At the r2SCAN+rVV10 level, Ni/Pt(111) (single adatom) shows a nearest Pt neighbor distance in the transition-state geometry of the most favorable hop of 2.37 Å, a height above the topmost atom of the clean surface at the saddle point of the lowest-barrier hop of 1.80 Å, a Bader charge at the saddle point for the most favorable hop of 0.53 e and an absolute Hirshfeld spin moment of the adatom at the saddle point of the easiest hop of 1.31 μ_B.